RbNiP$_3$O$_9$ in R3, #146 | GGA-PBE (remark: doubtful) | electron effective mass: 5.18 m_e
WSSe in P$\bar{3}$m1, #164 | PET-OMat-S+D3(BJ) (machine-learned potential) | incompressibility: 60 GPa
silver chromite (AgCrO$_2$) in C2/m, #12, -1% biaxial strain in the (100) plane | optB88-vdW | net spin moment: 0.0 μB per atom
TiW in Cmmm, #65, -3% uniaxial strain along [010] | GGA-PBE (remark: without LO-TO splitting) | highest optical phonon frequency at Γ: 233 cm⁻¹